Simulation summary

r²SCAN predicts that S as a dilute alloying solute in GaNZr$_{2}$ [P6$_{3}$/mmc, #194] has a heat of solution of S on N's site of -1.68 eV, a heat of solution of S on N's site at saturation of 1.46 eV and a change of volume by one atom of S on N's site of 11.6 Å³.
r²SCAN predicts that S as a dilute alloying solute in Hf$_{3}$InN$_{2}$ [P6$_{3}$/mmc, #194] has a heat of solution of S on N's site of -1.36 eV, a heat of solution of S on N's site at saturation of 1.65 eV and a change of volume by one atom of S on N's site of 11.6 Å³.